First-principles data

According to hybrid DFT (HSE06), a P-for-Al substitution ($\mathrm{P_{Al}}$) in alpha-Al$_2$O$_3$ (total magnetization (μB): 0 for q = -2, 1 for q = -3) (remark: one charge is never the lowest (negative U); such barriers missed their lab check, and real ones can be far lower) has a classical electron-capture energy barrier from the crossing of the configuration-coordinate curves, initial charge -2 of 0.25 eV.

At the hybrid DFT (HSE06) level, interstitial H complexed with interstitial H ($\mathrm{H_{i}}$–$\mathrm{H_{i}}$) in monoclinic HfO$_2$ (spin magnetic moments of 1 and 0 μB in charge states +1 and 0, respectively, metastable in charge state +1) (remark: one charge is never the lowest (negative U); one vibration describes it poorly; the host also self-traps holes; from an extrapolated curve; such barriers missed their lab check, and real ones can be far lower) shows a ΔE$_b$ for hole capture, q = 0 (classical, from potential energy curves along the configuration coordinate) of 0.12 eV.

According to hybrid DFT (HSE06), a Sb-for-N substitution ($\mathrm{Sb_{N}}$) in β-N$_4$Si$_3$ (3-fold Si-coordinated N site, mean distance 1.74 Å, total magnetic moment 1 μB for q = +3 and 0 μB for q = +2, metastable configuration for q = +2) (remark: it has rearranged away from the named sites; such barriers missed their lab check, and real ones can be far lower) has a ΔE$_b$ for hole capture, q = +2 (classical, from potential energy curves along the configuration coordinate) of 0.02 eV and a ΔE$_b$ for h⁺ capture (Marcus), initial charge state +2 of 0.03 eV.

According to hybrid DFT (HSE06), Tc on the Ga site in β-gallium(III) oxide (No. 12) (Ga site in a shell of 6 O, mean radius 2.00 Å, charge states +3 and +2 with net moments of 1 μB and 2 μB respectively, the +3 state being metastable) (remark: the host also self-traps holes; such barriers missed their lab check, and real ones can be far lower) has a ΔE$_b$ for hole capture, q = +2 (classical, from potential energy curves along the configuration coordinate) of 0.13 eV and a ΔE$_b$ for h⁺ capture (Marcus), initial charge state +2 of 0.14 eV.

According to DD-r2SCAN, an O vacancy complexed with an O vacancy ($\mathrm{V_{O}}$–$\mathrm{V_{O}}$) in GaInO$_4$Zn (#10) (ordered-cation model, O site with local environment In×3, Zn×1, mean 2.12 Å, and O site with local environment In×3, Zn×1, mean 2.12 Å, N↑ − N↓ equivalent to 1 μB at q = +1 and 0 μB at q = 0, q = 0 not in its lowest-energy configuration but a metastable one) (remark: one charge is never the lowest (negative U); such barriers missed their lab check, and real ones can be far lower) has a classical electron-capture energy barrier from the crossing of the configuration-coordinate curves, initial charge +1 of 0.11 eV, a Marcus-theory energy barrier to electron capture, initial charge +1 of 0.11 eV, a ΔE$_b$ for hole capture, q = 0 (classical, from potential energy curves along the configuration coordinate) of 2.01 eV and a ΔE$_b$ for h⁺ capture (Marcus), initial charge state 0 of 1.78 eV.

At the DD-r2SCAN level, a Pb-for-Ga substitution ($\mathrm{Pb_{Ga}}$) in hexagonal GaN (total magnetization (μB): 0 for q = +1, 1 for q = 0) (remark: from an extrapolated curve; such barriers missed their lab check, and real ones can be far lower) shows a classical electron-capture energy barrier from the crossing of the configuration-coordinate curves, initial charge +1 of 0.01 eV.

At the HISS level, Mo on Zr's site in monoclinic ZrO2 (P21/c) (net spin 2 μB at charge 0 and 3 μB at charge -1) (remark: the host also self-traps holes; from an extrapolated curve; such barriers missed their lab check, and real ones can be far lower) shows a ΔE$_b$ for hole capture, q = -1 (classical, from potential energy curves along the configuration coordinate) of 2.35 eV.

According to hybrid DFT (HSE06), a Mn-for-Zn substitution ($\mathrm{Mn_{Zn}}$) in B4 OZn (total magnetization (μB): 3 for q = +2, 4 for q = +1) (remark: from an extrapolated curve; such barriers missed their lab check, and real ones can be far lower) has a classical electron-capture energy barrier from the crossing of the configuration-coordinate curves, initial charge +2 of 0.26 eV, a Marcus-theory energy barrier to electron capture, initial charge +2 of 0.37 eV and a ΔE$_b$ for h⁺ capture (Marcus), initial charge state +1 of 0.19 eV.

At the DFT (r2SCAN) level, a Co-for-Si substitution ($\mathrm{Co_{Si}}$) in zinc-blende GeSi (chemically ordered alloy, total spin moment of 1 μ_B in the 0 charge state and 2 μ_B in the -1 charge state) (remark: may be a broken-symmetry spin state; from an extrapolated curve; such barriers missed their lab check, and real ones can be far lower) shows a classical electron-capture energy barrier from the crossing of the configuration-coordinate curves, initial charge 0 of 0.74 eV.

At the HISS level, interstitial Mo ($\mathrm{Mo_{i}}$) in 4H-CSi (total magnetization (μB): 1 for q = +1, 0 for q = 0) (remark: from an extrapolated curve; such barriers missed their lab check, and real ones can be far lower) shows a ΔE$_b$ for hole capture, q = 0 (classical, from potential energy curves along the configuration coordinate) of 2.22 eV.

According to hybrid DFT (HSE06), interstitial H complexed with interstitial H ($\mathrm{H_{i}}$–$\mathrm{H_{i}}$) in α-quartz O$_2$Si (total magnetization (μB): 1 for q = -1, 0 for q = -2) (remark: one charge is never the lowest (negative U); the pair isn't bound at some charges; one vibration describes it poorly; such barriers missed their lab check, and real ones can be far lower) has a classical electron-capture energy barrier from the crossing of the configuration-coordinate curves, initial charge -1 of 0.05 eV, a Marcus-theory energy barrier to electron capture, initial charge -1 of 0.02 eV and a ΔE$_b$ for h⁺ capture (Marcus), initial charge state -2 of 1.05 eV.

According to hybrid DFT (HSE06), an Ir-for-Ga substitution ($\mathrm{Ir_{Ga}}$) in CuAu-I ordered As$_2$GaIn (#115) (total magnetization (μB): 1 for q = +1, 2 for q = 0) (remark: the spin is unsure; from an extrapolated curve; such barriers missed their lab check, and real ones can be far lower) has a ΔE$_b$ for hole capture, q = 0 (classical, from potential energy curves along the configuration coordinate) of 0.11 eV.